Relaxed structures from a DFT study of Cr on Ge's site at the perfect screw dislocation in Ge (Fd-3m)

They can include metastable forms and reference structures, such as a clean host or a free molecule. Learned potentials proposed many of the starting structures, and made any amorphous part.

The defect in the dipole's cell (CrGe575, net moment 3.1 μB), relaxed in r2SCAN:
576
Lattice="21.2816 -19.7002 2.0054 20.7081 19.7002 -2.014 0 0 16.0607" pbc="T T T"
Ge 30.178 10.242 -1.007
Ge 27.847 9.456 -0.781
Ge 13.865 6.912 -0.666
Ge 13.868 9.373 -0.736
Ge 25.533 6.181 -0.57
Ge 16.186 10.211 -0.59
Ge 23.177 10.282 -0.575
Ge 16.181 12.673 -0.555
Ge 25.489 13.585 -0.613
Ge 18.555 6.139 -0.496
Ge 20.87 6.981 -0.486
Ge 20.858 9.442 -0.53
Ge 23.167 12.745 -0.52
Ge 18.497 13.51 -0.476
Ge 18.588 3.68 -0.348
Ge 18.471 15.971 -0.335
Ge 20.777 16.822 -0.313
Ge 20.707 19.279 -0.052
Ge 14.187 -0.474 0.046
Ge 27.937 -0.397 0.046
Ge 33.694 0.331 0.043
Ge 16.445 0.379 -0.037
Ge 40.794 0.403 0.004
Ge 5.835 0.472 0.084
Ge 25.759 -3.669 0.406
Ge 14.114 -2.939 0.374
Ge 5.715 2.923 0.373
Ge 36.084 3.647 0.419
Ge 28.078 -2.835 0.546
Ge 30.221 0.287 0.64
Ge 33.782 2.781 0.574
Ge 8.047 3.676 0.627
Ge 11.826 -6.299 0.747
Ge 11.834 -3.878 0.667
Ge 8.047 6.157 0.728
Ge 30.473 -6.938 0.856
Ge 31.361 6.945 0.868
Ge 31.359 9.411 0.947
Ge 10.361 9.433 0.999
Ge 9.473 -6.995 1.081
Ge 10.361 6.963 1.083
Ge 32.775 -6.089 1.196
Ge 32.742 -3.585 1.228
Ge 29.044 3.725 1.212
Ge 29.025 6.178 1.17
Ge 12.693 10.22 1.218
Ge 26.681 10.279 1.272
Ge 26.676 12.75 1.34
Ge 7.063 -2.776 1.436
Ge 12.752 2.8 1.399
Ge 15.05 6.109 1.388
Ge 24.364 7.003 1.446
Ge 17.361 9.404 1.433
Ge 24.353 9.465 1.414
Ge 15.008 13.495 1.44
Ge 15.07 3.646 1.544
Ge 22.045 6.166 1.528
Ge 17.37 6.943 1.485
Ge 19.679 10.243 1.476
Ge 19.667 12.703 1.524
Ge 21.981 13.545 1.512
Ge 4.749 -3.644 1.56
Ge 35.09 -2.912 1.59
Ge 26.729 2.891 1.576
Ge 10.752 -0.568 1.674
Ge 19.763 2.858 1.695
Ge 22.071 3.704 1.669
Ge 21.948 16.004 1.662
Ge 35.009 -0.459 1.928
Ge 26.648 0.434 1.924
Ge 17.54 -0.452 2.031
Ge 24.386 -0.408 1.996
Ge 2.283 0.438 1.988
Ge 12.969 0.371 1.961
Ge 19.842 0.401 1.975
Ge 37.32 0.386 2.012
Ge 6.972 -0.341 2.114
Ge 20.037 -16.84 2.28
Ge 22.343 -15.985 2.298
Ge 22.24 -3.699 2.302
Ge 17.594 -2.911 2.277
Ge 24.548 -2.853 2.345
Ge 22.323 -13.525 2.436
Ge 19.96 -6.998 2.44
Ge 22.274 -6.157 2.449
Ge 15.286 -3.756 2.382
Ge 37.268 2.834 2.369
Ge 4.543 3.741 2.387
Ge 17.664 -12.758 2.482
Ge 24.638 -12.683 2.51
Ge 17.655 -10.297 2.532
Ge 24.639 -10.221 2.544
Ge 19.971 -9.458 2.486
Ge 15.3 -6.216 2.525
Ge 15.346 -13.592 2.578
Ge 26.964 -6.915 2.618
Ge 10.623 -2.894 2.613
Ge 12.985 -9.507 2.736
Ge 26.956 -9.374 2.683
Ge 12.987 -7.054 2.741
Ge 29.322 -3.638 2.686
Ge 32.561 3.656 2.682
Ge 29.301 -6.112 2.809
Ge 9.2 3.009 2.76
Ge 32.548 6.119 2.815
Ge 9.101 0.599 3.046
Ge 30.179 10.254 3.01
Ge 30.056 0.613 3.14
Ge 33.97 -7.019 3.203
Ge 8.3 -6.135 3.159
Ge 30.203 3.027 3.227
Ge 11.549 6.12 3.162
Ge 27.862 6.977 3.242
Ge 27.853 9.447 3.245
Ge 8.313 -3.658 3.281
Ge 31.642 -2.866 3.327
Ge 11.552 3.648 3.31
Ge 13.862 9.406 3.279
Ge 25.532 6.188 3.448
Ge 13.872 6.939 3.351
Ge 16.188 10.218 3.424
Ge 23.174 10.274 3.437
Ge 25.484 13.573 3.388
Ge 18.546 6.132 3.517
Ge 20.864 6.974 3.525
Ge 20.854 9.436 3.482
Ge 16.178 12.678 3.459
Ge 23.164 12.736 3.492
Ge 18.494 13.517 3.54
Ge 36.272 -3.746 3.586
Ge 3.544 -2.839 3.628
Ge 16.262 2.821 3.612
Ge 25.555 3.73 3.576
Ge 38.583 -2.908 3.696
Ge 23.244 2.889 3.696
Ge 18.576 3.67 3.663
Ge 18.468 15.978 3.684
Ge 20.774 16.825 3.706
Ge 27.918 -0.353 3.926
Ge 3.376 -0.394 3.985
Ge 21 -0.422 4.015
Ge 38.542 -0.45 3.958
Ge 16.307 0.372 3.986
Ge 23.281 0.434 3.983
Ge 40.839 0.402 4.002
Ge 20.699 19.28 3.998
Ge 13.987 -0.489 4.096
Ge 33.976 0.381 4.052
Ge 5.634 0.458 4.064
Ge 23.52 -16.808 4.279
Ge 18.87 -16.024 4.327
Ge 18.764 -3.73 4.302
Ge 21.07 -2.878 4.277
Ge 18.791 -6.189 4.441
Ge 25.745 -3.644 4.422
Ge 14.111 -2.939 4.387
Ge 31.77 -0.576 4.37
Ge 5.712 2.922 4.39
Ge 36.074 3.647 4.44
Ge 18.84 -13.563 4.468
Ge 25.809 -13.501 4.521
Ge 21.155 -12.719 4.455
Ge 21.146 -10.257 4.497
Ge 23.464 -9.416 4.537
Ge 16.477 -7.028 4.52
Ge 23.456 -6.954 4.483
Ge 28.062 -2.791 4.543
Ge 14.171 -12.783 4.634
Ge 16.483 -9.488 4.556
Ge 25.775 -6.111 4.58
Ge 11.778 -3.691 4.643
Ge 33.755 2.807 4.593
Ge 28.13 -12.684 4.693
Ge 14.167 -10.329 4.697
Ge 28.132 -10.226 4.706
Ge 11.781 -6.172 4.748
Ge 7.991 3.861 4.682
Ge 8.002 6.28 4.76
Ge 30.469 -6.981 4.883
Ge 31.358 6.956 4.888
Ge 30.46 -9.442 4.959
Ge 10.365 9.43 5.019
Ge 31.358 9.42 4.962
Ge 9.466 -6.977 5.105
Ge 10.356 6.97 5.094
Ge 32.824 -6.29 5.214
Ge 29.033 6.173 5.236
Ge 32.83 -3.87 5.278
Ge 29.033 3.709 5.333
Ge 12.696 10.207 5.267
Ge 26.667 10.296 5.279
Ge 7.072 -2.818 5.418
Ge 12.763 2.763 5.448
Ge 15.047 6.099 5.403
Ge 17.36 9.403 5.449
Ge 24.348 9.466 5.429
Ge 26.661 12.756 5.354
Ge 22.037 6.17 5.541
Ge 17.37 6.938 5.502
Ge 24.354 7.005 5.461
Ge 19.681 10.242 5.491
Ge 19.669 12.705 5.538
Ge 15.014 13.486 5.466
Ge 21.988 13.547 5.526
Ge 4.754 -3.665 5.562
Ge 35.109 -2.937 5.604
Ge 26.709 2.921 5.601
Ge 15.079 3.628 5.565
Ge 9.067 0.551 5.69
Ge 19.756 2.86 5.705
Ge 22.064 3.71 5.679
Ge 21.956 16.01 5.676
Ge 26.777 0.47 5.918
Ge 17.533 -0.455 5.998
Ge 35.181 -0.475 5.963
Ge 6.851 -0.389 5.98
Ge 24.475 -0.389 6.008
Ge 19.816 0.403 5.967
Ge 37.441 0.373 6.027
Ge 12.852 0.327 6.127
Ge 2.289 0.434 6.059
Ge 20.051 -16.843 6.295
Ge 22.355 -15.994 6.312
Ge 22.245 -3.689 6.321
Ge 17.586 -2.911 6.284
Ge 15.282 -3.759 6.402
Ge 24.555 -2.838 6.37
Ge 37.28 2.819 6.374
Ge 4.542 3.74 6.401
Ge 22.331 -13.533 6.451
Ge 17.663 -12.755 6.501
Ge 24.644 -12.691 6.526
Ge 17.655 -10.294 6.55
Ge 19.972 -9.453 6.505
Ge 19.962 -6.993 6.46
Ge 15.301 -6.218 6.532
Ge 22.277 -6.149 6.467
Ge 15.345 -13.593 6.604
Ge 24.636 -10.232 6.559
Ge 26.952 -6.951 6.626
Ge 9.2 2.876 6.629
Ge 12.981 -9.495 6.723
Ge 26.96 -9.417 6.692
Ge 12.979 -7.035 6.707
Ge 29.269 -3.668 6.673
Ge 32.514 3.636 6.717
Ge 29.276 -6.137 6.817
Ge 10.626 -3.022 6.776
Ge 32.527 6.111 6.832
Ge 31.729 -0.632 6.965
Ge 30.175 10.253 7.027
Ge 10.723 -0.612 7.061
Ge 8.28 -6.132 7.183
Ge 31.624 -3.043 7.211
Ge 11.528 6.112 7.173
Ge 27.832 7.04 7.245
Ge 33.98 -7.041 7.282
Ge 8.274 -3.661 7.329
Ge 30.19 2.887 7.335
Ge 11.511 3.638 7.295
Ge 13.868 9.371 7.302
Ge 27.838 9.486 7.252
Ge 13.866 6.911 7.367
Ge 16.187 10.21 7.443
Ge 25.491 13.579 7.415
Ge 18.556 6.14 7.536
Ge 25.522 6.197 7.462
Ge 20.873 6.98 7.545
Ge 20.859 9.442 7.501
Ge 23.179 10.28 7.455
Ge 16.181 12.672 7.482
Ge 23.168 12.744 7.511
Ge 36.278 -3.757 7.607
Ge 3.563 -2.844 7.636
Ge 16.284 2.83 7.64
Ge 25.537 3.741 7.604
Ge 18.496 13.51 7.557
Ge 38.581 -2.911 7.721
Ge 23.229 2.894 7.709
Ge 18.592 3.68 7.685
Ge 18.468 15.97 7.703
Ge 20.775 16.821 7.721
Ge 33.848 0.308 7.919
Ge 38.532 -0.458 8.022
Ge 3.513 -0.395 8.015
Ge 20.968 -0.42 8.012
Ge 27.825 -0.395 8.014
Ge 16.449 0.382 7.998
Ge 23.262 0.436 7.963
Ge 40.811 0.401 8.04
Ge 20.698 19.277 7.995
Ge 14.19 -0.471 8.079
Ge 5.832 0.47 8.118
Ge 30.035 0.565 8.238
Ge 23.518 -16.807 8.307
Ge 18.874 -16.023 8.337
Ge 18.756 -3.725 8.315
Ge 21.061 -2.876 8.29
Ge 25.747 -3.663 8.435
Ge 14.115 -2.936 8.405
Ge 5.714 2.92 8.406
Ge 36.069 3.617 8.439
Ge 18.844 -13.565 8.48
Ge 25.812 -13.501 8.546
Ge 21.156 -12.721 8.466
Ge 21.146 -10.262 8.51
Ge 16.467 -7.029 8.538
Ge 23.453 -6.96 8.498
Ge 18.782 -6.186 8.457
Ge 14.151 -12.776 8.65
Ge 16.475 -9.49 8.573
Ge 23.462 -9.42 8.551
Ge 25.772 -6.126 8.591
Ge 28.063 -2.822 8.579
Ge 33.754 2.749 8.567
Ge 14.149 -10.308 8.71
Ge 11.836 -3.874 8.698
Ge 8.046 3.673 8.659
Ge 28.124 -12.665 8.76
Ge 28.127 -10.212 8.753
Ge 11.827 -6.294 8.779
Ge 8.046 6.153 8.761
Ge 30.463 -6.974 8.895
Ge 31.357 6.966 8.909
Ge 30.463 -9.439 8.976
Ge 10.359 9.426 9.037
Ge 31.362 9.428 8.981
Ge 9.473 -6.987 9.113
Ge 10.36 6.958 9.118
Ge 32.786 -6.191 9.239
Ge 29.001 6.274 9.23
Ge 32.781 -3.729 9.321
Ge 28.997 3.856 9.301
Ge 12.693 10.207 9.266
Ge 26.68 10.286 9.315
Ge 12.753 2.802 9.432
Ge 15.05 6.111 9.423
Ge 24.352 9.47 9.449
Ge 26.675 12.755 9.376
Ge 7.063 -2.778 9.467
Ge 17.372 6.944 9.517
Ge 24.362 7.009 9.485
Ge 17.361 9.405 9.467
Ge 19.68 10.243 9.508
Ge 15.005 13.492 9.478
Ge 21.982 13.543 9.544
Ge 4.75 -3.649 9.59
Ge 35.101 -2.941 9.616
Ge 26.716 2.92 9.606
Ge 15.072 3.648 9.577
Ge 22.045 6.168 9.564
Ge 19.667 12.703 9.557
Ge 10.753 -0.566 9.705
Ge 19.767 2.859 9.731
Ge 22.075 3.706 9.709
Ge 21.947 16.002 9.695
Ge 26.631 0.458 9.943
Ge 34.981 -0.494 9.95
Ge 24.375 -0.395 10.02
Ge 2.277 0.435 10.027
Ge 12.97 0.373 9.994
Ge 19.845 0.404 10.021
Ge 37.297 0.363 10.031
Ge 17.542 -0.45 10.07
Ge 6.972 -0.342 10.146
Ge 20.042 -16.842 10.313
Ge 22.346 -15.987 10.331
Ge 22.239 -3.696 10.331
Ge 17.596 -2.91 10.31
Ge 15.288 -3.753 10.415
Ge 24.543 -2.842 10.375
Ge 37.255 2.814 10.394
Ge 4.541 3.74 10.419
Ge 22.323 -13.527 10.468
Ge 17.657 -12.768 10.512
Ge 24.636 -12.686 10.542
Ge 19.968 -9.462 10.518
Ge 19.958 -7 10.471
Ge 22.272 -6.155 10.48
Ge 15.337 -13.612 10.605
Ge 17.651 -10.305 10.563
Ge 24.636 -10.225 10.575
Ge 26.956 -6.924 10.646
Ge 15.302 -6.212 10.557
Ge 10.624 -2.892 10.645
Ge 26.95 -9.381 10.713
Ge 29.308 -3.659 10.704
Ge 32.555 3.63 10.7
Ge 12.988 -9.499 10.769
Ge 12.989 -7.047 10.773
Ge 29.289 -6.127 10.835
Ge 30.121 0.579 10.812
Ge 9.2 3.009 10.792
Ge 32.551 6.099 10.835
Ge 30.18 10.259 11.047
Ge 9.101 0.599 11.077
Ge 8.3 -6.132 11.193
Ge 30.205 2.974 11.207
Ge 11.549 6.12 11.196
Ge 33.971 -7.037 11.27
Ge 8.314 -3.656 11.313
Ge 31.626 -2.911 11.306
Ge 11.552 3.648 11.342
Ge 27.861 7 11.313
Ge 13.862 9.406 11.323
Ge 27.852 9.465 11.298
Ge 13.872 6.939 11.389
Ge 25.484 13.573 11.424
Ge 18.547 6.132 11.55
Ge 25.534 6.193 11.488
Ge 20.854 9.436 11.515
Ge 16.188 10.219 11.458
Ge 23.173 10.275 11.472
Ge 16.176 12.679 11.496
Ge 23.164 12.736 11.524
Ge 36.262 -3.748 11.633
Ge 16.264 2.821 11.645
Ge 25.564 3.733 11.623
Ge 20.864 6.974 11.559
Ge 18.492 13.518 11.572
Ge 38.571 -2.909 11.732
Ge 3.544 -2.842 11.66
Ge 23.254 2.89 11.737
Ge 18.577 3.67 11.697
Ge 18.463 15.98 11.718
Ge 20.77 16.826 11.738
Ge 28.009 -0.328 11.864
Ge 38.486 -0.454 12.012
Ge 3.377 -0.396 12.019
Ge 16.308 0.373 12.021
Ge 23.315 0.435 12.034
Ge 40.8 0.396 12.044
Ge 20.688 19.281 12.027
Ge 13.988 -0.488 12.129
Ge 21.024 -0.418 12.058
Ge 33.872 0.314 12.061
Ge 5.634 0.459 12.097
Ge 31.628 -0.632 12.237
Ge 23.519 -16.81 12.313
Ge 18.769 -3.729 12.334
Ge 21.076 -2.876 12.311
Ge 18.858 -16.033 12.353
Ge 25.759 -3.631 12.44
Ge 14.112 -2.938 12.419
Ge 5.712 2.923 12.422
Ge 18.835 -13.571 12.498
Ge 21.151 -12.722 12.485
Ge 21.146 -10.259 12.528
Ge 23.461 -6.949 12.513
Ge 18.793 -6.189 12.473
Ge 36.059 3.627 12.463
Ge 25.809 -13.501 12.552
Ge 16.482 -9.491 12.587
Ge 23.464 -9.413 12.567
Ge 16.479 -7.029 12.551
Ge 25.781 -6.1 12.607
Ge 28.074 -2.763 12.557
Ge 33.748 2.76 12.607
Ge 14.168 -12.792 12.66
Ge 28.129 -12.682 12.725
Ge 14.167 -10.335 12.726
Ge 28.131 -10.224 12.737
Ge 11.779 -3.689 12.674
Ge 7.991 3.863 12.714
Ge 11.782 -6.169 12.78
Ge 8.003 6.284 12.791
Ge 30.464 -6.974 12.916
Ge 31.37 6.939 12.913
Ge 30.457 -9.436 12.991
Ge 31.361 9.407 12.99
Ge 9.467 -6.973 13.139
Ge 10.356 6.977 13.126
Ge 10.364 9.44 13.051
Ge 32.805 -6.252 13.256
Ge 32.774 -3.824 13.334
Ge 29.064 6.111 13.264
Ge 12.69 10.23 13.303
Ge 26.666 10.3 13.325
Ge 7.073 -2.818 13.45
Ge 29.097 3.618 13.37
Ge 15.048 6.095 13.435
Ge 26.66 12.76 13.394
Ge 12.762 2.762 13.478
Ge 17.369 6.938 13.533
Ge 24.355 7.003 13.498
Ge 17.361 9.402 13.48
Ge 24.348 9.465 13.464
Ge 19.681 10.243 13.522
Ge 15.009 13.496 13.498
Ge 4.755 -3.665 13.594
Ge 35.072 -2.935 13.64
Ge 26.747 2.909 13.634
Ge 15.078 3.626 13.596
Ge 22.039 6.169 13.575
Ge 19.67 12.705 13.567
Ge 21.988 13.549 13.557
Ge 9.068 0.552 13.72
Ge 19.759 2.859 13.738
Ge 22.068 3.708 13.715
Ge 21.958 16.011 13.704
Ge 26.913 0.462 13.94
Ge 17.539 -0.456 14.03
Ge 6.853 -0.389 14.01
Ge 24.569 -0.385 14.045
Ge 19.825 0.402 14.001
Ge 35.027 -0.481 14.054
Ge 2.282 0.435 14.088
Ge 37.33 0.356 14.079
Ge 12.849 0.326 14.157
Ge 20.039 -16.847 14.325
Ge 22.347 -15.996 14.342
Ge 17.588 -2.912 14.315
Ge 15.283 -3.76 14.432
Ge 22.261 -3.684 14.351
Ge 24.577 -2.836 14.4
Ge 37.257 2.811 14.409
Ge 4.541 3.744 14.431
Ge 22.33 -13.532 14.481
Ge 17.656 -12.762 14.529
Ge 19.971 -9.455 14.535
Ge 19.966 -6.992 14.49
Ge 22.283 -6.146 14.497
Ge 15.34 -13.609 14.63
Ge 24.645 -12.685 14.556
Ge 17.653 -10.299 14.58
Ge 24.643 -10.222 14.589
Ge 15.302 -6.219 14.562
Ge 26.969 -9.397 14.72
Ge 12.98 -7.039 14.736
Ge 26.97 -6.924 14.654
Ge 29.319 -3.593 14.681
Ge 9.2 2.877 14.659
Ge 32.547 3.609 14.743
Ge 12.982 -9.5 14.752
Ge 29.293 -6.079 14.842
Ge 10.625 -3.022 14.807
Cr 31.614 -0.201 14.799
Ge 32.539 6.089 14.856
Ge 10.721 -0.612 15.092
Ge 8.279 -6.131 15.217
Ge 31.618 -2.69 15.169
Ge 11.528 6.114 15.201
Ge 33.965 -7.009 15.318
Ge 30.297 2.638 15.321
Ge 11.51 3.64 15.325
Ge 27.853 6.998 15.267
Ge 8.274 -3.661 15.361
Ge 36.262 -3.745 15.638
Ge 25.553 3.721 15.632
Ge 3.563 -2.842 15.666
Ge 16.282 2.827 15.668
Ge 23.24 2.888 15.739
Ge 38.57 -2.909 15.753
Ge 38.506 -0.453 16.041
Ge 3.516 -0.392 16.04
Ge 20.994 -0.42 16.037
Ge 23.302 0.429 15.984
Ge 23.515 -16.805 16.336
Ge 18.761 -3.724 16.344
Ge 21.069 -2.876 16.318
Ge 18.857 -16.032 16.366
Ge 18.837 -13.571 16.51
Ge 21.151 -12.725 16.495
Ge 21.146 -10.264 16.54
Ge 23.457 -6.961 16.528
Ge 18.785 -6.186 16.486
Ge 25.814 -13.496 16.575
Ge 16.476 -9.491 16.602
Ge 23.463 -9.421 16.58
Ge 16.469 -7.029 16.567
Ge 25.777 -6.127 16.621
Ge 14.156 -12.781 16.677
Ge 14.15 -10.312 16.738
Ge 28.126 -12.654 16.789
Ge 28.134 -10.197 16.781
Ge 30.468 -9.411 17.003
